First-principles data

According to PET-OMAD-S (machine-learned potential), neutral antisite Ta on the Ir sublattice (TaIr) in tetragonal TaIrZn₂ (No. 119) (32-atom cell, from the pure elements) has an E_f of 2.34 eV. At the SevenNet-0 (machine-learned potential) level, a neutral H interstitial in Au5Ag (Amm2) (36-atom cell, Ag-rich) shows an E_f of 0.70 eV.